Calculated properties

Crystal & Space group & Theory & Formation energy [eV per atom] \\
\hline
Ti2NbO5 & C2/m & r2SCAN & -3.00 \\
Ba$_8$CaNi$_7$F$_{32}$ & No. 1 & r²SCAN+U & -3.38 \\
TlAsO$_2$ & No. 9 & r2SCAN & -1.15 \\
Ba$_2$ZnS$_3$ & No. 62 & r²SCAN+rVV10 & -1.98 \\
Ti$_2$RhAl & No. 139 & r2SCAN & -0.59 \\
TmSb$_{15}$Br$_{48}$ & No. 8 & HSE06+D3 & -0.70 \\
Ag$_4$Cu$_8$RhP$_3$S$_{16}$ & No. 8 & r2SCAN & -0.31 \\
Ti$_6$AlSb & No. 200 & r2SCAN & -0.34 \\
ZrTiZnN & Cmcm & r2SCAN & -1.05 \\
YSc$_3$O$_6$ & No. 206 & PBE0 & -3.72 \\
Be$_2$SnGeP$_4$ & No. 82 & r²SCAN+rVV10 & -0.31 \\
MgZn4S5 & P3m1 & r2SCAN & -1.11 \\
lithium calcium germanate (Li$_2$CaGeO$_4$) & No. 121 & r²SCAN+rVV10 & -2.49 \\
Gd2W4O15 & P21/c & BEEF-vdW & -2.58 \\
scandium niobate (ScNbO$_4$) & No. 36 & r2SCAN & -3.22 \\
TbIrIn & P-62m & r2SCAN & -0.82 \\